DFT results

formula & space group & case & functional & remark & result \\
\hline
CSi$_5$ & C222, orthorhombic & - & HSE06 & - & theoretical band gap 0.41 eV \\
Sr2CaIrSe6 & P21/c & - & MACE-MPA-0 (machine-learned potential) & - & energy of formation -1.08 eV/atom \\
intermetallic Au$_7$Ni$_2$ & P$\bar{3}$1m, trigonal & -0.5% uniaxial strain parallel to [1$\bar{1}$00] & r²SCAN & - & lattice constant a 4.945 Å; lattice constant c 6.806 Å; density 17.17 g/cm³; mean distance to the nearest neighbour 2.724 Å; shortest distance from Ni to its first shell of neighbours 2.718 Å; longest distance from Ni to its first shell of neighbours 2.870 Å \\
zirconium niobium manganese germanide ZrNbMn$_2$Ge$_2$ & P4mm, tetragonal & - & PET-OMat-S (machine-learned potential) & - & volume 15.8 Å³/atom \\
iridium platinum palladium silicide IrPtPdSi$_3$ & P4mm, tetragonal & - & GGA-PBEsol & - & energy of formation -0.31 eV/atom \\
sodium scandium selenide NaScSe$_2$ & P6$_3$/mmc, hexagonal & same cell size and shape as NaScS$_2$ & GGA-PBEsol & - & bulk modulus 83 GPa \\
K2Na2CuPdS4 & Cm & - & HSE06 & - & density of states within about 0.2 eV of the Fermi level 0.230 states/eV per atom \\
AgCN & R3m & -0.5% biaxial strain in the (11-20) plane & LDA & doubtful: it relaxed to a cell whose proportions differ from the given one's by over 8% & mean electron mass 0.47 m_e \\
hexagonal ditungsten trinitride & - & - & r2SCAN+D3(BJ) & - & volume 11.1 Å³/atom \\
Pb$_4$Sn$_2$SeTe$_5$ & P3m1, trigonal & - & MACE-MPA-0 (machine-learned potential) & - & shear modulus (Hill average) 18.83 GPa; Young's modulus (Hill average) 48.15 GPa; elastic constant C11 61.97 GPa; elastic constant C12 21.25 GPa; elastic constant C13 27.47 GPa; elastic constant C33 50.45 GPa \\
VPt$_2$S$_2$Se$_4$ & P$\bar{3}$m1, trigonal & antiferromagnetic order between adjacent (0001) planes & LDA & - & density of states within about 0.4 eV of the Fermi level 0.432 states/eV per atom; largest spin moment on one atom 1.404 μB \\
rubidium lead cadmium selenide Rb$_2$PbCd$_2$Se$_4$ & C2/m, monoclinic & at a pressure of 6 GPa & mBJ & - & median energy of the optical transitions 5.447 eV \\
niobium telluride Nb$_5$Te$_2$ & I4/mmm, tetragonal & - & HSE06+D3(BJ) & - & theoretical band gap 0.00 eV \\
CdPbAs2 & Amm2 & - & r²SCAN & - & density of states within about 0.4 eV of the Fermi level 0.234 states/eV per atom \\
tungsten silicide W$_3$Si$_2$ & P4/mbm, tetragonal & (001) in-plane biaxial strain of +1% & GGA-PBEsol & - & volume 14.3 Å³/atom \\
IrAgNi2Al4 & I4mm & - & PET-OMat-S (machine-learned potential) & - & volume 13.6 Å³/atom \\